According to TASK, indium on the hafnium site near the interface of a-HfO$_2$ on a-In$_2$O$_3$ (interface 1, depth 0.4 Å into a-HfO$_2$, 6 oxygen neighbors) (remark: one site in one model; shallow levels aren't counted) has a stable charge with the Fermi level at the VBM of amorphous In2O3 of 1 e and a stable charge with the Fermi level at the CBM of amorphous In2O3 of -1 e.